DFT results

compound	case	functional	remark	result
amorphous In2O3	In atom (bonded to 6 O; 2.66 Å from the defect) (the lower in coupling of 2 such) at an O vacancy holding two H (charge +2; as one H on metal and a hydroxyl; the missing O was bonded to 4 In; nearest metals In at 2.0 Å, In at 2.3 Å, In at 2.4 Å, In at 3.0 Å and In at 3.7 Å)	DFT (r2SCAN)	such values missed their lab check, which had only other elements; a learned potential made the glass	quadrupole coupling C_Q of ¹¹⁵In -166 MHz; field-gradient asymmetry η 0.38
a-In-Ga-O (cation ratio In:Ga = 3:1)	In atom (bonded to 5 O; 3.77 Å from the defect) at an O vacancy holding two H (charge +2; as one H on metal and a hydroxyl; the missing O was bonded to 1 In and 2 Ga; nearest metals In at 1.8 Å, Ga at 1.8 Å, Ga at 2.7 Å, Ga at 2.9 Å and Ga at 3.5 Å)	DFT (r2SCAN)	such values missed their lab check, which had only other elements; a learned potential made the glass	quadrupole coupling C_Q of ¹¹⁵In 243 MHz; field-gradient asymmetry η 0.49
a-In–Ga–Zn–O with cation ratio In:Ga:Zn = 2:2:1	In atom (bonded to 5 O; to 6 O without the defect; 3.18 Å from the defect) at interstitial H (charge -1; as H on metal; nearest metals Ga at 1.7 Å, Zn at 1.7 Å, In at 3.0 Å, Ga at 3.0 Å and In at 3.2 Å)	HSE06 on r2SCAN geometries	such values missed their lab check, which had only other elements; a learned potential made the glass; usually not the lowest form at this charge; includes a lasting rearrangement of the glass	quadrupole coupling C_Q of ¹¹⁵In -210 MHz
a-In–Ga–Zn–O with cation ratio In:Ga:Zn = 3:1:2	In atom (bonded to 6 O at 2.14 to 2.38 Å), defect-free, quenched sample 7	DFT (r2SCAN)	such values missed their lab check, which had only other elements; a learned potential made the glass	quadrupole coupling C_Q of ¹¹⁵In -132 MHz; field-gradient asymmetry η 0.25
amorphous InGaZnO4 of low density (5.24 g/cm³)	In atom (bonded to 6 O; 3.13 Å from the defect) at interstitial H (charge -1; as a hydroxyl; nearest metals Ga at 2.5 Å, Zn at 2.5 Å, In at 2.7 Å, Zn at 3.0 Å and In at 3.1 Å)	LAK on r2SCAN geometries	such values missed their lab check, which had only other elements; a learned potential made the glass; it may ionize in a larger cell; metals trap two of the electrons, and in HSE06 such forms are almost never as stable as charge +1; includes a lasting rearrangement of the glass; the sign means little, as η is near 1	quadrupole coupling C_Q of ¹¹⁵In 155 MHz
amorphous In-Ga-Zn oxide (In:Ga:Zn = 3:1:1)	In atom (with a share of the trapped electrons; neighbours O at 2.12, 2.12, 2.23, 2.33 and 2.64 Å; nearest metal In at 2.78 Å; 3.52 Å from the defect) at interstitial H (charge -1; as a hydroxyl; nearest metals Zn at 2.5 Å, Ga at 2.5 Å, Zn at 2.5 Å, In at 2.6 Å and In at 2.8 Å)	DFT (r2SCAN)	such values missed their lab check, which had only other elements; a learned potential made the glass; it may ionize in a larger cell; metals trap two of the electrons, and in HSE06 such forms are almost never as stable as charge +1; includes a lasting rearrangement of the glass	quadrupole coupling C_Q of ¹¹⁵In -251 MHz; field-gradient asymmetry η 0.35
a-In–Ga–Zn–O with cation ratio In:Ga:Zn = 5:1:3	In atom (bonded to 6 O; to 5 O without the defect; 2.80 Å from the defect) at interstitial H (charge +1; as a hydroxyl; nearest metals Zn at 2.2 Å, Ga at 2.4 Å, In at 2.5 Å, In at 2.8 Å and In at 2.9 Å)	HSE06 on r2SCAN geometries	such values missed their lab check, which had only other elements; a learned potential made the glass; the sign means little, as η is near 1	quadrupole coupling C_Q of ¹¹⁵In -347 MHz
a-In–Ga–Zn–O with cation ratio In:Ga:Zn = 4:1:1	In atom (bonded to 6 O at 2.13 to 2.47 Å), defect-free, quenched sample 1	LAK on r2SCAN geometries	such values missed their lab check, which had only other elements; a learned potential made the glass; the sign means little, as η is near 1	quadrupole coupling C_Q of ¹¹⁵In 167 MHz
a-In–Ga–Zn–O with cation ratio In:Ga:Zn = 10:1:1	In atom (bonded to 5 O at 2.09 to 2.23 Å), defect-free, quenched sample 4	LAK on r2SCAN geometries	such values missed their lab check, which had only other elements; a learned potential made the glass; the sign means little, as η is near 1	quadrupole coupling C_Q of ¹¹⁵In 131 MHz
a-In–Ga–Zn–O with cation ratio In:Ga:Zn = 4:2:3	In atom (bonded to 4 O; to 5 O without the defect; 2.70 Å from the defect) at an O vacancy (charge 0; the missing O was bonded to 3 In and 1 Zn; nearest metals In at 1.7 Å, In at 2.1 Å, Zn at 2.4 Å, In at 2.7 Å and Zn at 3.1 Å)	LAK on r2SCAN geometries	such values missed their lab check, which had only other elements; a learned potential made the glass; it may ionize in a larger cell; the sign means little, as η is near 1	quadrupole coupling C_Q of ¹¹⁵In -81 MHz
a-In–Ga–Zn–O with cation ratio In:Ga:Zn = 2:1:3	In atom (bonded to 5 O; 3.52 Å from the defect) at an O vacancy (charge +2; the missing O was bonded to 2 In and 2 Zn; nearest metals Zn at 2.5 Å, Zn at 2.5 Å, In at 2.5 Å, In at 3.0 Å and Zn at 3.1 Å)	HSE06 on r2SCAN geometries	such values missed their lab check, which had only other elements; a learned potential made the glass	quadrupole coupling C_Q of ¹¹⁵In -169 MHz
a-In–Ga–Zn–O with cation ratio In:Ga:Zn = 2:1:2	In atom (neighbours O at 2.10, 2.12, 2.13, 2.14 and 2.18 Å; nearest metal Zn at 2.97 Å; 2.17 Å from the defect) at an O vacancy (charge +2; the missing O was bonded to 3 In; nearest metals In at 2.2 Å, In at 2.9 Å, In at 3.0 Å, Zn at 3.1 Å and Ga at 3.6 Å)	DFT (r2SCAN)	such values missed their lab check, which had only other elements; a learned potential made the glass	quadrupole coupling C_Q of ¹¹⁵In 223 MHz; field-gradient asymmetry η 0.23
a-In-Zn-O (cation ratio In:Zn = 1:5)	In atom (bonded to 5 O; 2.91 Å from the defect) at interstitial H (charge -1; as a hydroxyl; nearest metals Zn at 2.4 Å, Zn at 2.5 Å, In at 2.6 Å, Zn at 2.7 Å and In at 2.9 Å)	HSE06 on r2SCAN geometries	such values missed their lab check, which had only other elements; a learned potential made the glass; it may ionize in a larger cell; metals trap two of the electrons, and in HSE06 such forms are almost never as stable as charge +1	quadrupole coupling C_Q of ¹¹⁵In -177 MHz
a-In–Ga–Zn–O with cation ratio In:Ga:Zn = 2:1:1	In atom (bonded to 6 O; 3.38 Å from the defect) at interstitial H (charge -1; as H on metal; nearest metals Zn at 1.6 Å, In at 1.8 Å, In at 3.2 Å, In at 3.4 Å and Ga at 3.5 Å)	HSE06 on r2SCAN geometries	such values missed their lab check, which had only other elements; a learned potential made the glass; usually not the lowest form at this charge; includes a lasting rearrangement of the glass; the sign means little, as η is near 1	quadrupole coupling C_Q of ¹¹⁵In 223 MHz
a-In–Ga–Zn–O with cation ratio In:Ga:Zn = 1:1:2	In atom (bonded to 6 O at 2.10 to 2.30 Å), defect-free, quenched sample 1	DFT (r2SCAN)	such values missed their lab check, which had only other elements; a learned potential made the glass	quadrupole coupling C_Q of ¹¹⁵In 173 MHz; field-gradient asymmetry η 0.16
amorphous In-Zn oxide (In:Zn = 1:2)	In atom (with a share of the trapped electrons; neighbours O at 2.09, 2.30 and 2.31 Å; nearest metal Zn at 2.66 Å; 1.48 Å from the defect) at an O vacancy (charge 0; the missing O was bonded to 2 In and 2 Zn; nearest metals In at 1.5 Å, Zn at 1.9 Å, In at 2.6 Å, Zn at 3.0 Å and Zn at 3.0 Å)	DFT (r2SCAN)	such values missed their lab check, which had only other elements; a learned potential made the glass	quadrupole coupling C_Q of ¹¹⁵In -459 MHz; field-gradient asymmetry η 0.80
a-In-Ga-O (cation ratio In:Ga = 1:1)	In atom (bonded to 6 O at 2.08 to 2.33 Å), defect-free, quenched sample 4	LAK on r2SCAN geometries	such values missed their lab check, which had only other elements; a learned potential made the glass	quadrupole coupling C_Q of ¹¹⁵In -166 MHz
a-In–Ga–Zn–O with cation ratio In:Ga:Zn = 5:1:6	In atom (neighbours O at 2.09, 2.12, 2.12, 2.15 and 2.24 Å; nearest metal Zn at 2.95 Å; 2.34 Å from the defect) at an O vacancy (charge +2; the missing O was bonded to 2 In and 2 Zn; nearest metals Zn at 1.9 Å, In at 2.2 Å, In at 2.3 Å, Zn at 2.6 Å and Ga at 3.2 Å)	LAK on r2SCAN geometries	such values missed their lab check, which had only other elements; a learned potential made the glass; the sign means little, as η is near 1	quadrupole coupling C_Q of ¹¹⁵In -171 MHz; field-gradient asymmetry η 0.95
a-In-Zn-O (cation ratio In:Zn = 2:1)	In atom (bonded to 6 O at 2.11 to 2.34 Å), defect-free, quenched sample 1	HSE06 on r2SCAN geometries	such values missed their lab check, which had only other elements; a learned potential made the glass	quadrupole coupling C_Q of ¹¹⁵In 199 MHz
a-In–Ga–Zn–O with cation ratio In:Ga:Zn = 1:3:2	In atom (bonded to 5 O; 3.40 Å from the defect) at an O vacancy holding two H (charge 0; as two H on metals; the missing O was bonded to 2 In, 1 Ga and 1 Zn; nearest metals In at 1.6 Å, Ga at 1.8 Å, Zn at 2.7 Å, In at 3.3 Å and Ga at 3.8 Å)	DFT (r2SCAN)	such values missed their lab check, which had only other elements; a learned potential made the glass; the structure isn't a minimum in HSE06; includes a lasting rearrangement of the glass	quadrupole coupling C_Q of ¹¹⁵In -215 MHz; field-gradient asymmetry η 0.23
a-In-Ga-O (cation ratio In:Ga = 2:1)	In atom (bonded to 6 O; 3.75 Å from the defect) at an O vacancy holding two H (charge 0; as two H on metals; the missing O was bonded to 3 In and 1 Ga; nearest metals Ga at 1.9 Å, In at 2.2 Å, In at 2.3 Å, In at 2.5 Å and In at 3.4 Å)	LAK on r2SCAN geometries	such values missed their lab check, which had only other elements; a learned potential made the glass	quadrupole coupling C_Q of ¹¹⁵In 126 MHz
a-In–Ga–Zn–O with cation ratio In:Ga:Zn = 1:2:1	In atom (bonded to 5 O and 1 H; to 6 O without the defect; 2.17 Å from the defect) at interstitial H (charge -1; as H on metal; nearest metals Zn at 1.6 Å, In at 2.2 Å, Ga at 2.2 Å, Ga at 3.3 Å and Zn at 3.6 Å)	HSE06 on r2SCAN geometries	such values missed their lab check, which had only other elements; a learned potential made the glass; usually not the lowest form at this charge; includes a lasting rearrangement of the glass	quadrupole coupling C_Q of ¹¹⁵In 304 MHz